CaMnTi(PO4)3 in Cc by r2SCAN+U → average Ca vibrational frequency ωav 191 1/cm, average Mn vibrational frequency ωav 287 1/cm, average Ti vibrational frequency ωav 328 1/cm, average P vibrational frequency ωav 643 1/cm, average O vibrational frequency ωav 499 1/cm
Ag6RhF12 in R-3 by r²SCAN → average Ag vibrational frequency ωav 107 1/cm, average Rh vibrational frequency ωav 262 1/cm, average F vibrational frequency ωav 241 1/cm
L-Mg2NF by r²SCAN → average Mg vibrational frequency ωav 325 1/cm, average N vibrational frequency ωav 517 1/cm, average F vibrational frequency ωav 250 1/cm
Y6Zn23 in Fm-3m by r²SCAN → average Y vibrational frequency ωav 136 1/cm, average Zn vibrational frequency ωav 138 1/cm
CaCr2O4 in Pmmn by r2SCAN+U → average Ca vibrational frequency ωav 226 1/cm, average Cr vibrational frequency ωav 323 1/cm, average O vibrational frequency ωav 470 1/cm
α-Sr2VO4 in I4/mmm by r2SCAN+U → average Sr vibrational frequency ωav 142 1/cm, average V vibrational frequency ωav 317 1/cm, average O vibrational frequency ωav 379 1/cm
mullite-type BiMn2O5 by r2SCAN+U → average Bi vibrational frequency ωav 102 1/cm, average Mn vibrational frequency ωav 309 1/cm, average O vibrational frequency ωav 429 1/cm
HgZn3Te4 in Pmn21 by r2SCAN+rVV10 → average Hg vibrational frequency ωav 62 1/cm, average Zn vibrational frequency ωav 138 1/cm, average Te vibrational frequency ωav 115 1/cm
MgInRhO4 in P4122 by r²SCAN → average Mg vibrational frequency ωav 336 1/cm, average In vibrational frequency ωav 168 1/cm, average Rh vibrational frequency ωav 258 1/cm, average O vibrational frequency ωav 470 1/cm
NiAl2S4 in P4122 by r²SCAN → average Ni vibrational frequency ωav 175 1/cm, average Al vibrational frequency ωav 301 1/cm, average S vibrational frequency ωav 273 1/cm
PdInF6 in P-1 by r²SCAN → average Pd vibrational frequency ωav 227 1/cm, average In vibrational frequency ωav 174 1/cm, average F vibrational frequency ωav 294 1/cm
CuPt2RhO6 in Cmmm by r²SCAN → phonon band center 377 1/cm, Debye temperature θD from the average phonon frequency 724 K, maximum phonon gap width Δω_max 16 1/cm, vibrational zero-point energy 70.2 meV atom⁻¹, heat capacity per unit mass at constant volume and 298 K 0.284 J/(g K)
WTeO6 in R-3 by r²SCAN → average W vibrational frequency ωav 202 1/cm, average Te vibrational frequency ωav 263 1/cm, average O vibrational frequency ωav 468 1/cm
rutile MnF2 in P42/mnm by r2SCAN+U → average Mn vibrational frequency ωav 200 1/cm, average F vibrational frequency ωav 260 1/cm
Cs2MnO4 in Pnma by r2SCAN+U → average Cs vibrational frequency ωav 62 1/cm, average Mn vibrational frequency ωav 393 1/cm, average O vibrational frequency ωav 386 1/cm
LaAuO3 in Pbcm by r²SCAN → average La vibrational frequency ωav 132 1/cm, average Au vibrational frequency ωav 153 1/cm, average O vibrational frequency ωav 417 1/cm